{"compound": "interstitial H near the interface of pseudomorphic Al0.25Ga0.75As on GaAs(001)", "system": "5.6 Å into the Al0.25Ga0.75As from interface 1, bonded to 1 As + 1 Ga at charge +1, bonded to 1 Al at charge -1", "method": "HSE06", "remark": "one site in one model; its depth differs with its charge", "closest-neighbor bond length of the H atom, to Al, charge state -1 [Å]": 1.690}